Computed values

DFT-r2SCAN run on lithium niobium oxide Li₃NbO₃ in Pnma finished: E_form = -2.2 eV per atom
PBEsol+DMFT at 600 K run on MnSi₂B₂O₈ in Pnma finished: DMFT magnetic-ion character of the band-edge states (lesser of the two edge values, 0 if there is no gap or a broad band defines it) = 65 %
DFT-r2SCAN run on TiNi9Si2 in P4/mmm, (001) surface, no spin finished: γ_surf = 2.6 J/m2
DFT-r2SCAN run on CrSi in Cmcm finished: largest site-resolved magnetic moment = 2.24 Bohr magnetons, spontaneous magnetization = 0.00 T, absolute DOS spin polarization at E_F = 0.00 %, ferromagnetic stabilization energy relative to the lowest competing magnetic order = -43.3 meV per magnetic atom
DFT-r2SCAN run on Cs₄(CN)I₃ in Cm finished: E_form = -1.3 eV per atom
DFT-r2SCAN run on Mn₂TiSn intermetallic in Fm3̄m finished: mean atomic volume = 16 Å^3/atom
DFT-HSE06 run on Ba₄Mn₂TaSbO₁₁F in I4₁md finished: calculated band gap E_g = 1.7 eV
DFT-r2SCAN run on lanthanum titanium vanadium nitride LaTiVN₄ in P2₁/c finished: total magnetic moment per atom = 0.0 μB/atom
r²SCANh run on yttrium scandium oxide YScO₃ in R3c finished: total magnetic moment per atom = 0.0 μB/atom
DFT-r2SCAN run on Sc3In3N2O2F20 in P1 finished: E_form = -2.9 eV per atom
r²SCAN+rVV10 run on Y₂SbO₅ in P1̄ finished: calculated band gap E_g = 2.5 eV
r²SCAN+U run on calcium nickel oxide Ca₄NiO₅ in R3̄m finished: calculated density = 3.92 g/cc, E_hull (compound itself excluded from the hull) = 40 meV atom⁻¹
r²SCAN+rVV10 run on Sr2Y2Se5 in Pnnm finished: mean atomic volume = 28 Å^3/atom
r²SCAN+rVV10 run on Sn₂SbO₆ in P3 finished: mean atomic volume = 13 Å^3/atom
DFT-r2SCAN run on double perovskite Ca₂ScNbO₆ finished: mean atomic volume = 12 Å^3/atom
DFT-r2SCAN run on Co₄PdZn₅ intermetallic in P2₁ finished: rigidity modulus = 58 GPa, Young's modulus = 155 GPa
r²SCAN+rVV10 run on Pd₁₄Au₈Hg₂₀Cd₁₉S₁₄ in P4̄m2 finished: calculated density = 10.25 g/cc, E_hull (compound itself excluded from the hull) = 61 meV atom⁻¹, energy of cohesion = 2.72 eV per atom, DOS at the Fermi level = 0.21 per eV per atom
r²SCAN+rVV10 run on Cu2Se3 in Pmn21 finished: mean atomic volume = 19 Å^3/atom
HSEsol run on BaMg2P2 in I4/mmm finished: calculated band gap E_g = 1.1 eV
DFT-r2SCAN run on GaAl4N5 in P63mc finished: mean atomic volume = 11 Å^3/atom
r²SCAN+rVV10 run on Sb2Po2Se in R-3m finished: mean atomic volume = 32 Å^3/atom
DFT-r2SCAN run on VN in P63/mmc, no spin finished: bulk modulus B = 344 GPa; vs experiment: VN (B1, Fm-3m): bulk modulus = 268 GPa (film on MgO substrate, may not reflect bulk value)
DFT-r2SCAN run on LuGaO in P21/c finished: total magnetic moment per atom = 0.0 μB/atom
r²SCAN+U run on CaMn(PO₄)₂ in C2/m finished: rigidity modulus = 63 GPa, Young's modulus = 153 GPa
DFT-r2SCAN run on copper gallium germanide Cu₂GaGe in Fm3̄m finished: mean atomic volume = 14 Å^3/atom
DFT-r2SCAN run on gallium titanium nitride GaTi₃N₄ in P3m1 finished: mean atomic volume = 10 Å^3/atom
r²SCAN+U+rVV10 run on CoInTeO₅ in P2₁/c finished: E_form = -1.5 eV per atom
DFT-r2SCAN run on hafnium gallium antimonide Hf₆GaSb in Pm3̄ finished: calculated density = 12.62 g/cc, energy of cohesion = 5.69 eV per atom, DOS at the Fermi level = 1.016 per eV per atom
r²SCANh run on Mn₂SiTe₄ in Pccm finished: calculated band gap E_g = 1.8 eV
DFT-r2SCAN run on lead aluminum fluoride PbAlF₇ in P2₁ finished: rigidity modulus = 50 GPa, Young's modulus = 116 GPa
DFT-HSE06 run on thorium hafnium titanium oxide Th₁₄Hf₇TiO₄₄ in P1 finished: calculated band gap E_g = 5.1 eV
r²SCAN+U run on nickel molybdenum oxide Ni₂MoO₅ in I4₁/amd finished: mean atomic volume = 13 Å^3/atom